First-principles data

Nb₃Mo₃Al₂ in Pmm2 / r2SCAN meta-GGA / V/N 16 Å^3/atom
Co₃PdNi₂ in P3m1 / EAM (force field) (remark: without LO-TO splitting) / highest phonon wavenumber at q = 0 (without LO–TO splitting) 306 1/cm
Hf₄Zn₃ in P6/mmm / DFT (PBEsol) / ρ_calc 12.19 g/cm³ / average nearest-neighbor distance 2.708 angstrom / unit-cell edge length a 5.172 angstrom / cell parameter along the c axis 5.351 angstrom / average Zn-site bond length (12 nearest neighbors) 2.859 angstrom
CaLaSn6 in P4/mmm, +2% biaxial strain in the (110) plane / DFT (PBEsol) / out-of-plane strain normal to (110) -1.183 %
InBi in P6₃/mmc / DFT (PBE) / ρ_calc 8.435 g/cm³ / average nearest-neighbor distance 3.178 angstrom / unit-cell edge length a 4.333 angstrom / cell parameter along the c axis 7.841 angstrom / smallest separation between any bismuth atom and another atom 3.178 angstrom
Pt₃NiSi₄ in Pmc2₁, under biaxial strain of +1.5% in the (001) plane, other dimensions fixed / SevenNet-l3i5 (machine-learned potential) / E_strain 7.135 meV per atom / mean in-plane stress σ∥ (positive = tensile) 5.055 GPa
TiZrNTe₂, free-standing 2D crystal, both in-plane lattice constants changed by +0.75% / DFT (PBE) / electronic density of states near the Fermi level (within about 0.2 eV) 0.382 states/eV per atom / E_strain 1.626 meV per atom / mean in-plane stress (σxx + σyy)/2 (negative in compression) 1.534 N/m
Fe in Im3̄m, relaxed from bcc / MACE-MPA-0 (machine-learned potential) / B0 204 GPa; vs experimental value: bulk modulus 172 GPa (polycrystal, 298 K)
CdI2-type MgI₂ / PBE+D3(BJ) / ε(0) 7
Mg2Cd2SeTe3 in Amm2, -1% uniaxial strain along [001] / HSE06 hybrid DFT / theoretical VBM–CBM gap 2.0 eV
B3 AlP, -2.4% biaxial strain parallel to (110) / DFT (PBE) / V/N 20 Å^3/atom
LiInO2 in I41/amd, at 20 GPa / DFT (PBEsol) / lowest ω_opt(Γ) (< 0 if imaginary) 148.2 1/cm / ⟨ε∞⟩ 4.311 / n∞ (orientational average) 2.076 / optical birefringence (extraordinary minus ordinary) -0.048
Ni₂Cu₃ in C2/m, +1% biaxial strain parallel to (001) / MACE-MPA-0 (machine-learned potential) / V/N 12 Å^3/atom
Mn₂CoO₃ in P3̄m1 / RPBE / magnetic moment per atom 0.0 μB per atom
ordered Ba₀.₅Sr₀.₅Ni₂ in Pnma / DFT (PBE) / formation enthalpy 0.1 eV atom⁻¹
YSc2N3 in I4/mmm, +2.4% biaxial strain in the (001) plane / r2SCAN meta-GGA (remark: without LO-TO splitting) / highest phonon wavenumber at q = 0 (without LO–TO splitting) 612 1/cm
Cd₂In₂O₅ in P3̄m1 / PBE+D3(BJ) / formation enthalpy -1.3 eV atom⁻¹
GaTa in Pmmn, lattice fixed to that of TiTa / DFT (PBE) / average nearest-neighbor distance 2.777 angstrom / average Ga-site bond length (12 nearest neighbors) 2.941 angstrom
Pb₂OS in R3̄m / DFT (PBEsol) / ρ_calc 9.112 g/cm³ / average nearest-neighbor distance 2.701 angstrom / unit-cell edge length a 3.899 angstrom / cell parameter along the c axis 19.20 angstrom / average Pb-site bond length (6 nearest neighbors) 2.769 angstrom
BaSrFe₄Se₆ in Amm2, spin-restricted / DFT (PBEsol) / theoretical VBM–CBM gap 0.0 eV
WSiGe in P3₂12, ε_[0001] = +0.75%, uniaxial / MACE-MPA-0 (machine-learned potential) (remark: without LO-TO splitting) / highest phonon wavenumber at q = 0 (without LO–TO splitting) 319 1/cm
B20 CoSi in P2₁3, at p = 6 GPa / r2SCAN meta-GGA / melting point 2124 K; vs experimental value: CoSi (B20, P213) at ambient pressure: melting point 1733 K
Cu₂InAlO₄ in P2/m, ε_[010] = +0.75%, uniaxial / DFT (PBEsol) / longest Al bond length in the first coordination shell 1.987 angstrom / average strain perpendicular to the loading direction -0.159 %
K2PtCl6-type Rb₂MoCl₆ / DFT (PBEsol) / electronic density of states near the Fermi level (within about 0.2 eV) 0.604 states/eV per atom / electron spin polarization in an energy window around EF 100 % / maximum spin magnetic moment on a single atom 1.559 Bohr magnetons